Computed values

[PW6B95-D3(BJ) on a saddle from the learned potential OrbMol-v2] gas-phase formation of WO(CH3)Cl3 and Ga(CH3)2Cl from WOCl4 and Ga(CH3)3 via ligand exchange (remark: not checked against measurements; DFT didn't confirm this saddle): transition-state electronic energy relative to the separated reactants (singlet path, step 1 of 2) = -21.2 kJ/mol
[GGA-PBEsol] planar-constrained hexagonal h-AlN with 8.33% of the cations replaced by Zn and 8.33% by Ti, lattice-matched in plane to wurtzite (0001), biaxially strained by 0%, one SQS supercell (Al40Zn4Ti4N48) (remark: the same calculation in HSE06 missed its lab check): calculated band gap (counting any defect levels) = 1.15 eV
[PBEsol on HSE06 geometries] theta-Al2O3, gallium–nitrogen defect pair (Ga_Al–N_O), charge 0, spin 1/2, on the Al site with 4 O at a mean 1.77 Å and the O site with 3 Al at a mean 1.79 Å, about C1 symmetry, nucleus: O with 3 Al at 1.75 to 1.88 Å, 2.85 Å from the atom with the most spin: isotropic ¹⁷O hyperfine coupling a = -1.30 MHz, axial ¹⁷O hyperfine coupling b (A∥ = a + 2b) = -2.88 MHz, quadrupole coupling eQVzz/h of ¹⁷O = 2.74 MHz, net spin on the atom (in its Voronoi cell) = 0.016 electrons
[r²SCAN+rVV10] single GeSe sheet adopting the SnS crystal structure, at +2% biaxial strain, in a form that is relaxed from a start with the two planes slid opposite ways, and the metals close together between the chalcogens, on the polar form's lattice (remark: not checked against measurements): energy relative to the polar form = -52.97 meV per 4-atom cell